How well do first-principles methods describe Lu2FeGa8 (P4/mmm)?

Lattice constant c: calculated: PBE 11.05 Å | measured: 11 Å (Ho2CoGa8 type)
Lattice constant a: calculated: PBE 4.188 Å | measured: 4.195 Å (Ho2CoGa8 type)